- gas-phase dissociative ionization e⁻ + CH2NH2 → CH2=NH⁺ + H + 2 e⁻, parent molecule: aminomethyl radical: r2SCAN-D4//ωB97X-D3(BJ) (remark: not checked against measurements) thermochemical threshold energy at 0 K 11.41 eV
- gas-phase dissociative ionization e⁻ + Ru(allyl)Br(CO)2 → Ru(allyl)(CO)2 + Br⁺ + 2 e⁻: r2SCAN-D4//ωB97X-D3(BJ) (remark: not checked against measurements) thermochemical threshold energy at 0 K 14.58 eV
- dissociative electron ionisation of isolated LaCl2(SH) (products: LaCl2, SH⁺, 2 e⁻): B2GP-PLYP-D3(BJ)//ωB97X-D3(BJ) (remark: not checked against measurements) thermochemical threshold energy at 0 K 14.23 eV
- gas-phase dissociative ionization e⁻ + ZnEt2(OH2) → ZnEt(OH2) + C2H5⁺ + 2 e⁻: ωB97M-V//ωB97X-D3(BJ) (remark: not checked against measurements) thermochemical threshold energy at 0 K 10.92 eV
- gas-phase dissociative electron attachment e⁻ + AlMe2(AsH3) → AlMe2⁻ + AsH3: B2GP-PLYP-D3(BJ)//ωB97X-D3(BJ) (remark: not checked against measurements) thermochemical threshold energy at 0 K -0.49 eV
- dissociative electron ionisation of an isolated ZrCl2I molecule giving neutral ZrCl2, I⁺ and 2 outgoing electrons: CCSD(T)//ωB97X-D3(BJ) (remark: not checked against measurements; includes a large, rough spin-orbit shift) thermochemical threshold energy at 0 K 14.02 eV
- gas-phase O⁺ formation via e⁻ + InO → In + O⁺ + 2e⁻: B2GP-PLYP-D3(BJ)//ωB97X-D3(BJ) (remark: not checked against measurements) thermochemical threshold energy at 0 K 16.94 eV
- gas-phase DEA reaction CH2SiH3 + e⁻ → SiH2CH2⁻ + H, parent molecule: silylmethyl radical: PBE0-D3(BJ)//ωB97X-D3(BJ) (remark: not checked against measurements) thermochemical threshold energy at 0 K 2.15 eV
- the gas-phase dissociative electron attachment e⁻ + ZnH(OiPr) → ZnH + OiPr⁻: r2SCAN-D4//ωB97X-D3(BJ) (remark: not checked against measurements) thermochemical threshold energy at 0 K 1.95 eV
- gas-phase dissociative ionization e⁻ + SiMe2(NEtMe) → SiMe(NEtMe) + CH3⁺ + 2 e⁻: CCSD(T)//ωB97X-D3(BJ) (remark: not checked against measurements) thermochemical threshold energy at 0 K 11.79 eV
- electron-attachment-induced cleavage of vapor-phase GeO2 into neutral GeO and the atomic oxygen anion: PBE0-D3(BJ)//ωB97X-D3(BJ) (remark: not checked against measurements) thermochemical threshold energy at 0 K 1.55 eV
- electron-attachment-induced cleavage of vapor-phase BaF2 into neutral BaF and the atomic fluorine anion: PBE0-D3(BJ)//ωB97X-D3(BJ) (remark: not checked against measurements) thermochemical threshold energy at 0 K 2.67 eV
- gas-phase dissociative ionization e⁻ + Mg(vinyl)Cl → Mg(vinyl)⁺ + Cl + 2 e⁻: ωB97M-V//ωB97X-D3(BJ) (remark: not checked against measurements) thermochemical threshold energy at 0 K 11.57 eV
- dissociative electron ionisation of isolated GaCl3(OH2) (products: GaCl3, H2O⁺, 2 e⁻): B2GP-PLYP-D3(BJ)//ωB97X-D3(BJ) (remark: not checked against measurements) thermochemical threshold energy at 0 K 13.28 eV
- gas-phase dissociative electron attachment e⁻ + Hnacnac → CH3NHCCHC(CH3)NCH3⁻ + CH3, parent molecule: N,N'-dimethyl-2,4-pentanediimine (enamine): PBE0-D3(BJ)//ωB97X-D3(BJ) (remark: not checked against measurements) thermochemical threshold energy at 0 K 3.06 eV
- the gas-phase dissociative ionization e⁻ + nPrOH → nPr + OH⁺ + 2 e⁻, parent molecule: 1-propanol: CCSD(T)//ωB97X-D3(BJ) thermochemical threshold energy at 0 K 16.90 eV
- gas-phase DEA reaction TaI4 + e⁻ → TaI3⁻ + I: PBE0-D3(BJ)//ωB97X-D3(BJ) (remark: not checked against measurements) thermochemical threshold energy at 0 K 1.21 eV
- gas-phase dissociative electron attachment e⁻ + P(iPr)Cl2 → P(iPr)Cl + Cl⁻: ωB97M-V//ωB97X-D3(BJ) (remark: not checked against measurements) thermochemical threshold energy at 0 K -0.04 eV
- gas-phase dissociative electron attachment e⁻ + SiCl2(SMe2) → SiCl2⁻ + Me2S: B2GP-PLYP-D3(BJ)//ωB97X-D3(BJ) (remark: not checked against measurements) thermochemical threshold energy at 0 K -0.38 eV
- gas-phase DEA pathway of SiH3OO with O2⁻ as the ionic fragment and SiH3 as the neutral fragment, parent molecule: silylperoxyl radical: CCSD(T)//ωB97X-D3(BJ) (remark: not checked against measurements) thermochemical threshold energy at 0 K 1.70 eV
- the gas-phase dissociative ionization e⁻ + Ni(NMe2)2 → Ni(NMe2)⁺ + NMe2 + 2 e⁻: PBE0-D3(BJ)//ωB97X-D3(BJ) (remark: not checked against measurements; a ground state's spin is unsure) thermochemical threshold energy at 0 K 9.55 eV
- gas-phase ion-pair formation e⁻ + CF3C≡CH → CF2CCH⁺ + F⁻ + e⁻, parent molecule: 3,3,3-trifluoropropyne: PBE0-D3(BJ)//ωB97X-D3(BJ) (remark: not checked against measurements) thermochemical threshold energy at 0 K 9.78 eV
- the gas-phase dissociative electron attachment e⁻ + TaCl2Br3 → TaClBr3 + Cl⁻: B2GP-PLYP-D3(BJ)//ωB97X-D3(BJ) (remark: not checked against measurements) thermochemical threshold energy at 0 K 0.16 eV
- gas-phase ion-pair formation e⁻ + V(O)Me → VO⁺ + CH3⁻ + e⁻: B2GP-PLYP-D3(BJ)//ωB97X-D3(BJ) (remark: not checked against measurements) thermochemical threshold energy at 0 K 9.51 eV
- gas-phase dissociative ionization e⁻ + Al(C5Me5)Me2 → AlMe2 + C5Me5⁺ + 2 e⁻: ωB97M-V//ωB97X-D3(BJ) (remark: not checked against measurements) thermochemical threshold energy at 0 K 10.24 eV
- ion-pair production in the gas phase (e + PO2H → P(O)H⁺ + O⁻ + e): r2SCAN-D4//ωB97X-D3(BJ) (remark: not checked against measurements) thermochemical threshold energy at 0 K 14.61 eV
- gas-phase ion-pair formation e⁻ + MoCl2(OMe) → MoCl2⁻ + OCH3⁺ (rearranged) + e⁻: B2GP-PLYP-D3(BJ)//ωB97X-D3(BJ) (remark: not checked against measurements) thermochemical threshold energy at 0 K 8.78 eV
- gas-phase dissociative electron attachment e⁻ + HNEtMe → NHEt⁻ + CH3, parent molecule: ethylmethylamine: r2SCAN-D4//ωB97X-D3(BJ) (remark: not checked against measurements) thermochemical threshold energy at 0 K 2.65 eV
- gas-phase dissociative ionization e⁻ + SiCl2(NMe2) → SiCl(NMe2)⁺ + Cl + 2 e⁻: B2GP-PLYP-D3(BJ)//ωB97X-D3(BJ) (remark: not checked against measurements) thermochemical threshold energy at 0 K 11.14 eV
- gas-phase dissociative ionization e⁻ + GeMe3(Me-amd) → GeMe3 + Me-amd⁺ (rearranged) + 2 e⁻, Me-amd: N,N'-dimethylacetamidinato: r2SCAN-D4//ωB97X-D3(BJ) (remark: not checked against measurements) thermochemical threshold energy at 0 K 11.35 eV
- the gas-phase dissociative ionization e⁻ + IrH(PF3) → IrH + PF3⁺ + 2 e⁻: ωB97M-V//ωB97X-D3(BJ) (remark: not checked against measurements; unsure, as CCSD(T) disagrees; includes a large, rough spin-orbit shift) thermochemical threshold energy at 0 K 13.43 eV
- formation of the loosely bound complex Ga(NH3)⁻ and a free Cl atom by DEA to GaCl(NH3) in the gas phase: B2GP-PLYP-D3(BJ)//ωB97X-D3(BJ) (remark: not checked against measurements) thermochemical threshold energy at 0 K 4.76 eV